Relaxed structures from a DFT study of these cases:
- a Si vacancy with added 4 H near the interface of HfO2/SiO2 on Si(001)
- a Si vacancy near the interface of HfO2/SiO2 on Si(001)

They can include metastable forms and reference structures, such as a clean host or a free molecule. Learned potentials proposed many of the starting structures, and made any amorphous part.

A periodic cell (H8Hf33O130Si121), relaxed in HSE06:
292
Lattice="10.8885 0 0 0 10.8885 0 1.0762 -0.3654 37.9438" pbc="T T T"
O 2.862 2.721 0.15
O 8.325 8.109 0.207
Si 4.038 3.846 0.28
Si 9.469 9.262 0.257
Si 1.603 1.724 0.416
Si 2.012 7.05 0.364
Si 4.112 9.386 0.414
Si 7.207 6.97 0.493
Si 7.517 1.793 0.566
Si 9.185 3.569 0.61
Si 0.25 8.144 1.53
Si 2.836 0.048 1.61
Si 5.68 2.776 1.64
Si 8.491 0.013 1.703
Si 3.033 5.459 1.704
Si 5.639 8.192 1.736
Si 0.109 2.757 1.847
Si 8.313 5.381 1.79
Si 4.284 1.376 2.961
Si 9.794 6.791 2.981
Si 1.534 9.526 2.984
Si 7.042 9.569 3.034
Si 6.927 4.096 3.14
Si 1.569 4.157 3.055
Si 4.347 6.797 3.114
Si 9.789 1.287 3.18
Si 8.414 8.162 4.349
Si 5.639 0.027 4.365
Si 2.941 2.738 4.352
Si 8.349 2.7 4.414
Si 0.222 5.488 4.422
Si 2.916 8.184 4.366
Si 5.648 5.457 4.513
Si 0.264 10.829 4.476
Si 9.73 4.089 5.74
Si 4.288 9.544 5.733
Si 1.621 1.369 5.753
Si 6.992 1.358 5.765
Si 4.256 4.077 5.785
Si 1.573 6.844 5.767
Si 7.064 6.826 5.771
Si 9.744 9.49 5.778
Si 2.954 0.015 7.132
Si 8.376 -0.009 7.094
Si 0.219 2.725 7.073
Si 5.644 2.725 7.115
Si 8.398 5.449 7.135
Si 2.915 5.47 7.115
Si 5.665 8.183 7.086
Si 0.212 8.156 7.152
Si 9.759 1.355 8.432
Si 1.537 4.112 8.443
Si 4.316 1.374 8.494
Si 7.011 4.078 8.467
Si 4.303 6.823 8.456
Si 9.743 6.804 8.521
Si 1.579 9.529 8.484
Si 7.033 9.518 8.455
Si 5.694 -0.018 9.804
Si 11.073 -0.023 9.825
Si 8.4 2.707 9.785
Si 2.915 2.774 9.771
Si 5.667 5.469 9.81
Si 2.957 8.181 9.841
Si 11.098 5.441 9.865
Si 8.369 8.176 9.863
Si 7.125 1.266 11.135
Si 1.58 1.375 11.079
Si 4.192 4.216 11.123
Si 9.697 4.076 11.182
Si 6.994 6.815 11.213
Si 1.554 6.853 11.202
Si 4.37 9.525 11.185
Si 9.705 9.538 11.263
H 6.274 2.181 11.908
H 4.949 3.345 12.042
Si 2.992 0.066 12.405
Si 11.07 2.651 12.428
Si 8.379 5.487 12.56
Si 2.93 5.551 12.564
Si 5.684 8.171 12.628
Si 11.098 8.19 12.588
Si 8.327 -0.036 12.682
H 5.315 1.934 13.531
H 6.27 3.343 13.463
Si 1.56 4.036 13.683
Si 1.68 9.603 13.749
Si 9.778 1.328 13.917
Si 9.746 6.814 13.952
Si 4.253 6.885 14.025
Si 4.206 1.148 14.099
Si 6.997 9.487 14.143
Si 7.171 4.271 14.171
Si 2.597 2.51 15.093
Si 11.004 5.189 15.074
Si 0.546 0.184 15.158
Si 8.819 2.995 15.241
Si 3.254 8.691 15.227
Si 5.072 10.255 15.336
Si 5.877 5.838 15.361
Si 8.251 7.893 15.472
O 1.477 1.443 15.618
O 9.981 4.056 15.73
O 6.992 6.928 15.835
H 0.916 5.844 16.133
O 3.013 3.359 16.412
O 8.242 2.198 16.546
O 11.212 10.234 16.552
O 5.112 5.447 16.743
O 2.455 8.585 16.688
H 5.369 10.622 16.75
O 8.944 8.141 16.949
Si 1.29 9.357 17.535
O 6.483 3.566 17.857
Si 7.87 2.746 18.021
Si 2.58 3.409 17.968
O 10.045 5.954 17.981
O 1.071 4.021 18.116
Si 5.32 4.657 18.125
Si 9.792 7.539 18.203
O 11.222 8.284 18.27
O 9.213 3.527 18.522
O 2.662 1.923 18.569
O 3.837 4.213 18.633
Si 10.499 4.541 18.656
O 2.001 10.278 18.66
O 7.446 1.546 18.989
O 5.958 5.562 19.305
Si 2.069 0.768 19.51
O 9.001 7.761 19.631
O 11.448 1.254 19.878
O 6.656 10.101 19.978
O 10.703 4.796 20.227
Si 7.524 0.569 20.259
O 9.118 0.276 20.441
Si 6.375 5.198 20.826
O 2.929 0.605 20.861
Si 10.387 1.042 21.05
O 7.811 4.545 21.117
Si 9.187 8.002 21.227
Hf 5.989 8.817 21.299
O 5.265 4.177 21.451
O 6.364 6.676 21.512
O 10.348 8.96 21.614
O 7.07 1.223 21.652
O 3.239 5.782 21.676
Hf 9.707 4.482 21.834
O 10.038 2.431 21.886
O 4.146 8.249 21.884
O 7.841 8.576 22.042
O 9.306 6.593 22.079
O 2.84 3.17 22.178
Si 3.873 4.391 22.204
O 1.551 7.728 22.153
O 11.035 0.294 22.334
Si 3.01 7.211 22.376
O 5.405 10.278 22.582
Hf 3.13 1.056 22.775
Hf 0.691 9.254 23.131
O 11.269 4.823 23.158
Hf 7.568 6.654 23.333
O 2.587 9.981 23.284
Hf 6.571 0.864 23.536
O 4.882 1.954 23.58
O 1.578 1.836 23.723
O 6.461 5.028 23.833
Hf 10.43 1.561 23.948
O 3.828 4.622 23.857
O 8.401 2.006 24.006
O 8.847 4.886 23.953
O 3.34 7.233 24.048
O 5.87 7.627 24.054
Hf 4.435 9.213 24.132
Hf 1.834 3.846 24.184
Hf 10.416 6.053 24.735
O 11.454 7.848 24.663
O 10.631 10.632 24.735
O 8.719 7.459 24.79
O 6.213 10.17 24.9
Hf 7.492 3.627 25.02
Hf 5.034 5.936 24.997
O 3.707 0.346 25.073
O 10.997 3.078 25.263
O 6.568 1.694 25.533
O 1.366 5.502 25.462
Hf 4.529 2.205 25.711
O 2.706 3.022 25.897
O 5.576 4.024 25.937
Hf 2.148 7.333 26.014
O 3.701 8.79 26.031
O 6.69 6.283 26.335
O 3.745 6.042 26.512
O 8.603 9.783 26.526
O 9.779 6.012 26.61
Hf 6.82 -0.231 26.761
Hf 8.293 7.596 26.788
Hf 10.521 10.444 26.79
O 1.451 0.787 26.86
O 7.978 3.769 26.915
O 1.273 9.135 26.875
Hf 3.014 10.485 26.916
O 9.924 1.471 27.049
Hf 0.929 2.724 27.164
O 4.686 0.913 27.352
O 6.5 8.836 27.566
Hf 6.503 4.932 27.902
O 9.967 7.946 28.026
O 1.935 6.915 28.069
O 7.254 1.153 28.187
O 10.379 3.927 28.205
O 2.234 3.799 28.323
Hf 8.866 2.512 28.384
O 4.901 3.693 28.473
Hf 3.37 5.482 28.495
O 8.018 6.186 28.551
Hf 9.95 5.871 28.749
O 5.209 6.411 28.849
O 2.767 9.729 28.877
O 10.616 10.341 28.87
Hf 0.825 8.523 28.977
Hf 5.588 1.893 29.205
O 0.917 1.88 29.361
O 7.291 3.478 29.414
Hf 5.762 8.347 29.395
O 5.397 10.497 29.651
O 3.723 1.52 29.902
O 11.061 6.947 30.113
Hf 2.35 2.983 30.205
O 9.262 1.882 30.27
O 2.889 5.116 30.379
O 7.372 8.225 30.379
Hf 3.602 10.379 30.527
Hf 10.887 0.496 30.583
O 9.538 4.655 30.763
O 4.41 8.496 30.9
O 0.899 9.368 30.883
O 5.85 2.499 31.246
Hf 7.923 3.25 31.402
O 1.937 0.855 31.607
O 1.062 3.695 31.667
Si 7.712 8.416 31.944
Si 10.582 4.502 31.975
O 3.509 3.397 32.063
O 7.071 4.929 32.094
Hf 11.16 7.871 32.139
O 9.171 7.855 32.196
O 9.877 0.104 32.277
O 2.4 7.221 32.259
O 7.465 9.96 32.325
Si 4.824 2.601 32.513
Hf 2.516 5.196 32.46
O 7.816 1.715 32.635
O 11.242 5.82 32.616
O 3.206 9.847 32.7
O 6.51 7.597 32.763
Si 8.411 0.256 32.927
O 4.242 1.124 32.878
Si 2.734 0.479 32.995
O 4.734 5.962 32.953
Hf 4.057 7.963 32.962
O 9.78 3.597 33.09
Si 6.381 5.949 33.102
O 5.427 3.305 33.852
O 11.184 8.714 33.933
O 1.916 0.784 34.315
O 2.44 5.218 34.42
O 8.265 0.072 34.549
O 7.189 5.846 34.514
Si 9.989 3.438 34.747
O 3.418 7.632 34.818
O 11.512 2.883 35.096
O 3.486 2.523 35.338
O 8.798 2.505 35.266
O 9.629 4.907 35.302
O 9.262 7.458 35.251
Si 5.11 2.785 35.379
Si 2.448 6.468 35.439
Si 10.754 8.137 35.365
O 6.204 1.569 35.521
Si 1.955 1.947 35.453
Si 8.483 6.059 35.483
Si 7.815 1.244 35.563
O 11.831 6.992 35.733
O 5.433 3.789 36.621
O 10.8 9.217 36.607
O 1.871 1.251 36.912
O 2.875 5.901 36.901
O 7.859 6 36.979
O 8.155 0.786 37.063
H 5.836 9.592 37.148
H 10.74 3.624 37.223
O 4.103 7.891 37.888
